| Crystal | System | Method | Remark | Permeation energy barrier ΔE<sub>perm</sub> (top of the easiest pathway through the glass, with the free gas as zero), median value for 5 cells [eV] | ZPE-corrected E<sub>a</sub> for permeation (energy maximum on the lowest-barrier route through the amorphous solid, relative to the free gaseous permeant, median of 5 cells) [eV] | Median diffusion barrier over 5 cells (highest point on the lowest-barrier path through the glass, relative to the lowest-energy site) [eV] | Zero-point-corrected migration barrier (maximum along the most favorable pathway through the glass, referenced to the deepest site, median of 5 simulation cells) [eV] |
|---|---|---|---|---|---|---|---|
| glassy MgAl<sub>2</sub>O<sub>4</sub> | one Ar atom | r²SCAN+rVV10 | not checked against measurements; a learned potential made the glass; in some cells a lower path may be missing | 4.39 | 4.42 | 3.40 | 3.41 |